Computed values

Calculations on diffusion of the Ir vacancy along the coincidence interface of IrAl(110) with Ta-terminated WC-type TaN(0001) (matched at 9:16 surface cells, rotated by 5.9°, TaN strained by -0.4% and -4.2%) with PBEsol (remark: the same calculation in r2SCAN missed its lab check; an idealized interface) yield a migration barrier in the easiest direction minus the bulk's, plus the segregation energy of -0.02 eV.
Calculations on a Ga atom (bonded to 5 O; 3.68 Å from the defect) at an O vacancy (charge +2; the missing O was bonded to 3 Ga; nearest metals Ga at 2.1 Å, Ga at 2.4 Å, Ga at 2.5 Å, In at 3.2 Å and Ga at 3.3 Å) in amorphous In-Ga oxide (In:Ga = 1:2) with HSE06 on r2SCAN geometries (remark: such values missed their lab check; a learned potential made the glass) yield a quadrupole coupling C_Q of ⁷¹Ga of -19.6 MHz.
Calculations on a Ga atom (in CH4GaO; bonded to O and C, and to 2 O of the surface) of the adsorbed product of the step O-GaMe2* + H2O → O-GaMe(OH)* + CH4 (earlier: GaMe3 binds at O-H and loses Me as CH4) on (0001) face of wurtzite-structure ZnO after hydroxylation, carrying 5.6 OH bridges per nm² (coverage 0.92 per nm²) with r2SCAN ΔSCF on r2SCAN+rVV10 geometries (remark: not checked against measurements; the slab has an unscreened polarization field; the product may have lower forms) yield a core-level Ga 2p3/2 binding-energy shift (relative to Ga bonded to 3 C in gaseous GaMe3) of -2.88 eV, an initial-state part of the Ga 2p3/2 shift (relative to Ga bonded to 3 C in gaseous GaMe3) of -1.96 eV and a final-state (screening) part of the Ga 2p3/2 shift (relative to Ga bonded to 3 C in gaseous GaMe3) of -0.92 eV.
With HSE06, we obtain for titanium in an interstitial position in rhombohedral Bi2Se3 (R-3m) (remark: this charge state isn't settled) a distance from the Ti atom to its nearest neighbour, Se (charge +4) of 2.57 Å, a distance from the Ti atom to its nearest neighbour, Se (charge +3) of 2.63 Å and a distance from the Ti atom to its nearest neighbour, Se (charge +2) of 2.72 Å.
Calculations on a shorted capacitor of wurtzite Al0.67Sc0.33N (0001) between Mo(110) electrodes (8 cation planes thick, ordered alloy with zigzag chains of the rarer cation, bcc Mo strained to fit the film, abrupt single-domain model, with 1/3 N removed for each outermost cation at its top interface) with PBEsol with a finer k-mesh on r2SCAN+rVV10 geometries (remark: not checked against measurements) yield an energy difference between the polarities (polarized up minus down) of 0.40 J/m².
With r²SCAN, we obtain for NiAl3 (Pnma) (cementite-type structure, axes c < a < b, in shear on (110) along [001], other stresses relaxed) a stiffness of the softest long-wavelength acoustic wave (at 12.2% shear strain) of 14.8 GPa.
With r2SCAN+rVV10//rev-vdW-DF2, we obtain for the sublimation 1/2 Al2(C8H18As)2(Et)4(s) → AlAsC12H28(g) (C8H18As has SMILES CC(C)(C)[As-]C(C)(C)C) (molecular crystal, space group P2/c, 2 formula units per primitive cell, hypothetical packing copied from the In analogue) (remark: the same calculation in rev-vdW-DF2 missed its lab check on differences between like compounds) a static sublimation energy (no vibrations) of 190.5 kJ/mol and a sublimation enthalpy at 298 K (estimated as the static energy minus 2RT) of 185.5 kJ/mol.
With HSE06 ΔSCF on r2SCAN+rVV10 geometries, we obtain for an N atom (bonded to 3 H, and to Si of the surface) of intact adsorbed NH3 on β-Si3N4 (10-10) surface without adsorbates (coverage 0.76 per nm²) (remark: not checked against measurements) a core-level N 1s binding-energy shift (relative to N bonded to 3 H in gaseous NH3) of 3.56 eV.